| formula | case | theory | remark | infrared intensity per cell, sum of the two in-plane polarizations [km/mol] |
|---|---|---|---|---|
| (101) surface of α-cristobalite SiO2 with 4.9 Q³ silanols/nm² | band of the bend of OH bonded to Hf and Si (one mode per cell) at the reacting site after the step In-O-H* + HfCl4 → In-O-HfCl3* + HCl (earlier: InMe3 binds at O-H and loses Me as CH4, then H2O replaces the grafted group's Me with OH, releasing CH4 (twice)), in-plane cell area of 1.6 nm² | GGA-PBEsol | not checked against measurements; another conformer than in r2SCAN+rVV10; the product may have lower forms; rough, from few k-points | 89 |